DFT results

When the reaction La-O-H* + ZnEt2 → La-O-ZnEt* + C2H6 (next cycle's ligand exchange; following O-H* + LaCp3 → O-La(C5H5)2* + CpH and then O-La(C5H5)2* + H2O → O-La(C5H5)(OH)* + CpH and then O-La(C5H5)(OH)* + H2O → O-La(OH)2* + CpH; the grafted La is bonded to two O and two OH of the surface) on OH-terminated α-cristobalite SiO$_2$(101) with 4.9 OH nm⁻² as single silanols (slab area 1.63 nm² per cell) is calculated with r²SCAN+rVV10 (remark: the starting surface has a lower form), the saddle-point distance R(H···C) of the bond formed in the reaction is 1.48 angstrom, the saddle-point distance R(Zn···O) of the bond formed in the reaction is 2.67 angstrom, the TS bond length of the scissile O-H bond is 1.19 angstrom, the TS bond length of the scissile Zn-C bond is 2.10 angstrom and the lower bound on the magnitude of the unstable-mode frequency at the transition state is 831 cm⁻¹.